Computed values

Crystal  Space group  System  Method  Remark  Result
Pt5 Si1 Ti1  P4/mmm  (001) slab  DFT (LDA)  -  vacuum work function 5.39 eV
H4 I2 O4 Pb12 S15 Sr6  C2/m  -  vdW-DF3-opt2  -  volume 24.9 Å³ per atom
NbMnCo2  Fm-3m  -  DFT (r2SCAN)  -  magnetization M 1.51 μ_B/atom
Nb1 O5 Sb1  Cc  -  hybrid DFT (HSE06)  -  computed band gap 4.15 eV
Ba1 Co1 Ga1 Ge2  I4mm  -  DFT (r2SCAN)  -  computed band gap 0.00 eV
ScNi3  R-3m  (0001) surface  DFT (r2SCAN)  -  surface energy γ 2.10 J m-2
As1 Ga3 S3  Cm  -  r²SCAN+rVV10  -  compression modulus 55 GPa
SrCu2(BO3)2  I-42m  -  hybrid DFT (HSE06)  -  computed direct gap E_g^dir 3.97 eV
Cu3 Ga3 Ir7 Li3 Sb4 Ti7  R3  -  DFT (r2SCAN)  -  magnetization M 0.00 μ_B/atom
zinc nitrate  I-42d  -  r²SCAN+U+rVV10  -  computed band gap 4.13 eV
chalcopyrite zinc tin phosphide  I-42d  (101) slab  r²SCAN+rVV10  -  surface energy γ 0.94 J m-2
Co2NiAl3  P-3m1  (11-20) surface  RPBE  -  energy of carbon adsorption with the revised Perdew–Burke–Ernzerhof (RPBE) functional 1.90 eV
Cs1 Hf4 N10 Rb1 Sc4  P2/m  -  DFT (r2SCAN)  with most of the surface rearranged  weighted surface energy γ̄ (Wulff shape) 0.56 J m-2; relative area of the most exposed facet family in the Wulff construction 70 %; flatness of the crystal's equilibrium form 4.48; equilibrium crystal shape (ECS) elongation 1.2; Wulff crystal sphericity 0.59; ΔE_f (5 nm particle) -1.681 eV atom⁻¹
Al1 Gd7 Nb1 O32 V7  Cm  (20-1) slab  DFT (r2SCAN)  may be polar  surface energy γ 0.76 J m-2
Bi2 Ca7 I6 Te1  P-31m  -  hybrid DFT (HSE06)  -  computed band gap 2.12 eV
ErHfN2  Fd-3m  -  DFT (r2SCAN)  4f levels left out  computed band gap 0.00 eV